Calculated properties

We ran WC on Ca₂Rb₃CsH₈ (No. 38) and found that its calculated band gap is 2.9 eV. When Hg₂NaRbBr₆(11-20) (No. 148) (3.6 Å thick layer) is calculated with HSE06 (remark: doubtful: the cells may differ in a second way, such as a distortion that only some of them made, so their differences needn't come from the stated change), the calculated band gap is 4.1 eV. When neutral Li at an interstitial site in filled skutterudite Fe₄ThP₁₂ (supercell size: 34 atoms, reference: pure elements) is calculated with TM (remark: doubtful: it includes the strain energy of another functional's geometry), the defect formation energy is 1.8 eV. When Au₄Ca₅Ge(101) (No. 123) (10.4 Å thick layer) is calculated with GGA-PBEsol, the surface energy γ is 1.0 J m-2.